Calculated properties

Formula; Symmetry; Functional; Remark; Energy relative to the composition-weighted average of Ca2SCl2 and Ca2OCl2 in their P-3m1 forms [meV per atom]
trigonal Ca6SO2Cl6; No. 162; HISS; doubtful: it includes the strain energy of another functional's geometry; 37.37